Computed values

Ba₄Mn₃O₁₀ [Cmce, orthorhombic], Oᵢ | r²SCAN+U | O–host binding energy for a single guest atom -0.39 eV | change in cell volume induced by one extra oxygen atom 9.5 Å^3 | O-induced change in net cell magnetic moment (one atom added) 0.00 Bohr magnetons | absolute value of the volume change upon addition of a single oxygen atom 9.5 Å^3
YMg₄Pd [Pmma, orthorhombic], Oᵢ | MS2 | O–host binding energy for a single guest atom 5.06 eV | change in cell volume induced by one extra oxygen atom 4.0 Å^3 | O-induced change in net cell magnetic moment (one atom added) 0.00 Bohr magnetons
TiPtSi [Pnma, orthorhombic], Oᵢ | r2SCAN | O–host binding energy for a single guest atom 2.06 eV | change in cell volume induced by one extra oxygen atom 8.0 Å^3 | O-induced change in net cell magnetic moment (one atom added) 0.00 Bohr magnetons
ordered NiGe₀.₂₅Si₀.₇₅ [P2₁/m, monoclinic], Oᵢ | r2SCAN | O–host binding energy for a single guest atom 0.37 eV | change in cell volume induced by one extra oxygen atom 12.8 Å^3 | O-induced change in net cell magnetic moment (one atom added) 0.00 Bohr magnetons